{"compound": "scheelite-type EuMoO4", "method": "PBEsol", "magnetic moment [μB/atom]": 1.17}
{"compound": "intermetallic V2Pd5", "space_group": "C2/c", "system": "(001) surface, 10.4 Å thick film", "method": "HSE06", "theoretical band gap [eV]": 0.00}
{"compound": "intermetallic V2Fe3Al", "system": "(101) slab, film thickness ~11 Å, {310}-oriented with respect to the parent cubic axes", "method": "PBEsol", "magnetic moment [μB/atom]": 0.13}
{"compound": "KNaTlPO4", "space_group": "I-4", "method": "HSE06", "formation energy [eV/atom]": -2.03}
{"compound": "Ga2In2SSe3", "space_group": "Pm", "system": "nanosheet, 1 monolayer", "method": "HSE06+D3", "cleavage energy [J/m2]": 0.19}
{"compound": "Mg2ZrIr3", "space_group": "Cmmm", "system": "(010) surface, 6.7 Å film", "method": "r²SCAN", "remark": "doubtful", "density of states within about 0.2 eV of the Fermi level [states/eV per atom]": 0.677}
{"compound": "NOZr6", "space_group": "R-3", "system": "V_Zr^{0}, supercell of 32 atoms", "method": "r²SCAN", "density of states within about 0.4 eV of the Fermi level [states/eV per atom]": 0.718}
{"compound": "intermetallic Ru2IrCuAl2", "space_group": "P4/mmm", "system": "In_Ru, on 1 of 8 sublattice sites", "method": "PBEsol", "remark": "doubtful", "substitution energy [eV]": 0.03}